Calculated properties

Formula; Space group; Functional; Remark; Formation enthalpy [eV/atom]
Ag1 Cl6 K2 Rh1; Fm3̄m, cubic; DFT (LDA); doubtful: it includes the strain energy of another functional's geometry; -1.40